formula & space group & case & method & average outward relaxation of the first-neighbor shell around the defect [Å] & maximum change in position of a host atom [Å] \\
\hline
CaPbF4 & R-3m & neutral Pb vacancy, under -1% of biaxial strain in the (0001) plane ({111} on the underlying cubic axes), 24-atom cell & GGA-PBEsol & 0.214 & 0.341 \\
NbW2GeSi5 & Cm & neutral Si vacancy defect (site 5 of 5), 27-atom supercell & r²SCAN & -0.016 & 0.117 \\
TiHfCN & R3m & neutral C vacancy defect, 64-atom supercell & GGA-PBE & 0.120 & 0.158 \\
CsB3C5 & Amm2 & neutral B vacancy (next to 2 B and 1 C), 36-atom cell & GGA-PBEsol & -0.034 & 0.157 \\
MgHgZn3S5 & Cm & neutral Zn vacancy defect (site 3 of 3), 30-atom supercell & GGA-PBE & 0.031 & 0.121 \\
Pt4GeSi3 & Pm & neutral Si-on-Pt antisite (site 4 of 4), 32-atom cell & r²SCAN & -0.002 & 0.222 \\
RuPdZnPb & P4mm & neutral Pd antisite on the Zn site, 32-atom supercell & GGA-PBEsol & 0.018 & 0.165 \\
SnGeO4 & I41md & neutral O vacancy defect (next to 1 Ge and 2 Sn), 36-atom supercell & GGA-PBE & -0.145 & 0.577 \\